| Crystal | Symmetry | System | Functional | Result | observed |
|---|---|---|---|---|---|
| Cd3Al3Sb3SO2 | Cm | - | r²SCAN | enthalpy of formation -0.7 eV/atom | - |
| CsRbV₂N₄ | F4̄3m | +2% uniaxial strain along [110], other dimensions held | AM05 | computed min. direct gap 0.490 eV | - |
| V2Mo | Fmmm | - | r²SCAN+SOC | density of states N(E) averaged over approximately EF ± 0.2 eV 1.086 states/eV per atom; ⟨vF⟩ 4.452 10⁵ m/s | - |
| Pb2ZnI6 | P-31m | - | LDA | computed band gap 2.0 eV | - |
| Pt₂CuAl | I4/mmm | - | GGA-PBEsol | enthalpy of formation -0.7 eV/atom | - |
| CaGeP2O8 | C2/m | on the lattice of CaSnP2O8 | TPSSh | computed min. direct gap 5.162 eV | - |
| La4Ru4SiGe3 | I4mm | - | GGA-PBEsol | atomic volume 21 Å³/atom | - |
| WMoC₂ | P6̄ | - | GGA-PBEsol | computed band gap 0.0 eV | WMoC2 (hexagonal, P-6m2): band gap 0 eV (a metal, no gap) |